When Nb2 Sb1 Ti1 in Ama2 is calculated with DFT (r2SCAN), the E$_{f}$ is -0.38 eV per atom.
When Ag1 Al1 Zn2 in Pmmn is calculated with PET-OMAD-S (machine-learned potential), the E$_{f}$ is -0.03 eV per atom.
When NbAsS in Immm is calculated with hybrid DFT (HSE06), the E$_{f}$ is -0.79 eV per atom.
When C1 Co6 In2 N1 in Fm$\bar{3}$m is calculated with GAM, the E$_{f}$ is 0.25 eV per atom.
We ran r2SCAN+D3(BJ)-ATM on Ag2ScGaSe2Te2 in C2 and found that its E$_{f}$ is -0.67 eV per atom.
When As4Se3O4 in Amm2 is calculated with DFT-PBEsol, the E$_{f}$ is -0.46 eV per atom.
When Ti6Mn3Tl2In in Cmmm is calculated with DFT-PBEsol (remark: doubtful: it relaxed to a cell whose proportions differ from the given one's by over 8%), the E$_{f}$ is -0.19 eV per atom.
When Ag1 Ga1 Mg6 in I4/mmm is calculated with optB86b-vdW, the E$_{f}$ is -0.08 eV per atom.